With DD-PBE0 on HSE06 geometries, we obtain for the Mg–Mg complex (Mg_B–Mg_B) in h-BN (at the measured lattice, charge -1, spin 1/2, about C1 symmetry, nucleus: N with 2 B at 1.40 to 1.41 Å and 1 Mg at 1.97 Å, 2.66 Å from the atom with the most spin) (remark: this charge is never the stable one) a ¹⁴N Fermi contact hyperfine constant of 16.9 MHz, a ¹⁴N anisotropic hyperfine constant b (A∥ = a + 2b) of 3.92 MHz, a ¹⁴N nuclear quadrupole coupling constant of -2.38 MHz and a spin density integrated over the atom's Voronoi cell of 0.069 electrons.